Calculated properties

Formula  Space group  Case  Theory  Remark  Result
rhombohedral LAO  -  silver at the aluminum position  HSE06  less sure for a partly filled d or f shell; r2SCAN misplaces the host's 4f levels; the host's gap may be too narrow  charge-state transition level (0/-) referenced to the VBM 2.30 eV; charge-state transition level (0/-) under the CBM 3.18 eV; charge-state transition level (-/2-) referenced to the VBM 3.04 eV; charge-state transition level (-/2-) under the CBM 2.44 eV
4H-SiC  P63mc  F on C's site next to a vacancy of C, on the quasi-cubic site of C and the quasi-cubic site of C, net spin 1 μB at charge 0 and 0 μB at charge -1  r2SCAN  this method missed its lab check  charge-state transition level (0/-) referenced to the VBM 1.84 eV; charge-state transition level (0/-) under the CBM 0.77 eV
single interstitial Ti atom in a-HfSiO4  -  mean over cells' lowest sites  PBEsol on r2SCAN geometries  not checked against measurements; a learned potential made the glass; this method may prefer other sites  charge-state transition level (3+/2+) referenced to the VBM 2.44 eV; charge-state transition level (2+/0) referenced to the VBM 3.24 eV
beta-silicon nitride  #176  hydrogen interstitial neighboring the hydrogen interstitial, net spin 1 μB at charge -1 and 0 μB at charge -2, in a metastable form at charge -1  DD-r2SCAN  one charge is never the lowest (negative U); the pair isn't bound at some charges  charge-state transition level (-/2-) referenced to the VBM 3.05 eV; charge-state transition level (-/2-) under the CBM 3.90 eV
HZO  #2  lithium at the hafnium position, an ordered alloy  HSE06  the host's gap may be too narrow  charge-state transition level (-/3-) referenced to the VBM 1.71 eV; charge-state transition level (-/3-) under the CBM 3.74 eV
silicon carbodiimide nitride  #41  gallium at the carbon position  r2SCAN with HSE06 band edges  an unsure finite-size correction; the carriers may be the host's own; a charge may not be stable; the host's gap may be too narrow; this method missed its lab check  charge-state transition level (-/3-) referenced to the VBM 4.70 eV; charge-state transition level (-/3-) under the CBM 1.07 eV
MgZnO2  Pmc21  Pt on Zn's site, an ordered alloy  G₀W₀@r2SCAN + r2SCAN relaxation energies  spin-orbit coupling matters here, and is left out; less sure for a partly filled d or f shell; a charge may not be stable; the host's gap may be too narrow; not converged with the cell's size; not checked against measurements  charge-state transition level (-/2-) referenced to the VBM 4.26 eV
Al2SbAs  P-4m2  F on As's site, an ordered alloy  HSE06  spin-orbit coupling matters here, and is left out  charge-state transition level (2+/0) referenced to the VBM 0.41 eV; charge-state transition level (2+/0) under the CBM 0.93 eV
single P-for-Se substitution in a freestanding 2H-WSe2 monolayer strained in plane to εxx = εyy = +4%  -  -  dielectric-dependent range-separated hybrid r2SCAN  such values missed their lab check  charge-state transition level (0/-) referenced to the VBM 0.99 eV; charge-state transition level (0/-) under the CBM 0.96 eV; (0/-1) charge transition level relative to the vacuum level -4.85 eV
diamond-cubic germanium  #227  substitutional carbon dopant neighboring a substitutional arsenic dopant, net spin 1 μB at charge 0 and 0 μB at charge -1  DD-r2SCAN  the pair isn't bound at some charges  charge-state transition level (0/-) referenced to the VBM 0.57 eV; charge-state transition level (0/-) under the CBM 0.14 eV
an extra La atom in amorphous MgSiO3  -  mean over cells' lowest sites  r2SCAN  not checked against measurements; a learned potential made the glass; charge or spin leaves the guest in some cells  charge-state transition level (+/0) referenced to the VBM 4.35 eV
cubic yttria  #206  zirconium at the yttrium position neighboring zirconium at the yttrium position, in its lowest form at each charge  HSE06  the pair may not be bound; not checked against measurements  charge-state transition level (2+/0) referenced to the VBM 4.85 eV; linear pressure coefficient of ε(+2/0) − E_VBM 15 meV/GPa; ∂(E_CBM − ε(+2/0))/∂P 14 meV/GPa
tungstenite (tungsten disulfide)  #194  hydrogen interstitial, net spin 1 μB at charge 0 and 0 μB at charge -1  HSE06  -  charge-state transition level (0/-) referenced to the VBM 1.16 eV; charge-state transition level (0/-) under the CBM 0.36 eV
monoclinic hafnia  #14  oxygen-site vacancy neighboring tungsten at the hafnium position, on the O site with 3 Hf neighbours at a mean 2.08 Å, net spin 2 μB at charge 0 and 3 μB at charge -1, in a metastable form at charge 0  DD-r2SCAN  -  charge-state transition level (0/-) referenced to the VBM 4.74 eV; charge-state transition level (0/-) under the CBM 1.84 eV
Si_Se point defect in suspended monolayer 1T-HfSe2  -  -  HSE06  depends on the cell's size; such values missed their lab check  charge-state transition level (0/-) referenced to the VBM 1.04 eV; charge-state transition level (0/-) under the CBM 0.32 eV; (0/-1) charge transition level relative to the vacuum level -5.09 eV
α-bismuth telluride  -  ruthenium interstitial  r2SCAN+rVV10 with HSE06 band edges  a lower state may be missing; spin-orbit coupling matters here, and is left out; less sure for a partly filled d or f shell; a charge may not be stable; this method missed its lab check  charge-state transition level (3+/2+) referenced to the VBM 0.00 eV; charge-state transition level (3+/2+) under the CBM 0.84 eV; charge-state transition level (2+/+) referenced to the VBM 0.55 eV; charge-state transition level (2+/+) under the CBM 0.30 eV; charge-state transition level (+/0) referenced to the VBM 0.69 eV; charge-state transition level (+/0) under the CBM 0.15 eV